| formula | symmetry | system | functional | calculated bandgap energy [eV] | experiment |
|---|---|---|---|---|---|
| RbScTe₂ | #194 | (0001) in-plane biaxial strain of +0.8% | DFT-LDA | 0.68 | - |
| Rb₂Li₂PbO₄ | #12 | - | DD-RSH-CAM | 4.33 | - |
| ordered In₀.₅Ga₀.₅Sb | #156 | - | GGA-PBEsol | 0.00 | In0.5Ga0.5Sb (alloy, F-43m): band gap = 0.34 eV |
| NaIn₂GaI₄ | #10 | uniaxially strained by +1.5% along [001], zero transverse strain | TPSSh | 1.94 | - |